DFT results

Within r²SCAN+rVV10, the defect chalcopyrite HgAl₂Te₄(100) surface (Te termination above half a layer of Te and HgAl₂, from the bulk band edges) is found to have a conduction band minimum below the vacuum level of 4.5 eV.
Within r²SCAN+rVV10, the Ag₂InAlTe₄(110) surface (I4̄, tetragonal) (AgAlTe₂ termination above Te, from the bulk band edges) is found to have a conduction band minimum below the vacuum level of 4.3 eV.
the AlF₃(110) surface (Pm3̄m, cubic) (half a layer of F termination above AlF, from the bulk band edges) was studied in HSE, where its conduction band minimum below the vacuum level equals 4.1 eV.
Within HSE, the MnNbF₆(101) surface (P1̄, triclinic) (F termination above 2 F, from the bulk band edges) is found to have a conduction band minimum below the vacuum level of 3.9 eV.
Within r²SCAN, the baddeleyite-type TaON(001) surface (N termination above O, from the bulk band edges) is found to have a conduction band minimum below the vacuum level of 5.0 eV.
Within HSE, the (010) surface of orthorhombic CaZrO3 (Pnma) (ending in CaO over O, from the bulk band edges) is found to have a conduction band minimum below the vacuum level of 0.1 eV.
the Ba₅V₃O₁₂F apatite(101̄0) surface (BaO₂ termination above Ba₂O, from the bulk band edges) was studied in HSE, where its conduction band minimum below the vacuum level equals 0.9 eV.
Within HSE, the α-BaZn₂As₂(001) surface (Pnma, orthorhombic) (Ba termination above As, from the bulk band edges) is found to have a conduction band minimum below the vacuum level of 2.4 eV.
Within r²SCAN+rVV10, the Ca₆Sb₃P(101̄) surface (P2₁/c, monoclinic) (Ca termination above Ca and Ca, from the bulk band edges) is found to have a conduction band minimum below the vacuum level of 2.4 eV.
Within HSE, the Ca₃Cu₂Zn₂P₄(011̄3) surface (P3̄m1, trigonal) (Zn termination above P, from the bulk band edges) is found to have a conduction band minimum below the vacuum level of 2.8 eV.
Within HSE, the B₆P(101̄1) surface (R3̄m, rhombohedral) (P termination above B, from the bulk band edges) is found to have a conduction band minimum below the vacuum level of 3.9 eV.
the Ag₂SeO₄(111) surface (Fddd, orthorhombic) (Ag termination above O, from the bulk band edges) was studied in r²SCAN, where its conduction band minimum below the vacuum level equals 5.1 eV.
the BaTeSe₃(011) surface (Pnma, orthorhombic) (Se termination above Ba, from the bulk band edges) was studied in HSE, where its conduction band minimum below the vacuum level equals 3.2 eV.
the Na₃AlS₃(102̄) surface (P2₁/c, monoclinic) (Na termination above Na, from the bulk band edges) was studied in r²SCAN, where its conduction band minimum below the vacuum level equals 0.9 eV.
the Zn₂Ti₃O₈(110) surface (C2/m, monoclinic) (O termination above O and Zn, from the bulk band edges) was studied in HSE, where its conduction band minimum below the vacuum level equals 3.7 eV.
the LiSrP₃O₉(001) surface (P1̄, triclinic) (O termination above P, O, O and 2 O, from the bulk band edges) was studied in HSE, where its conduction band minimum below the vacuum level equals 3.2 eV.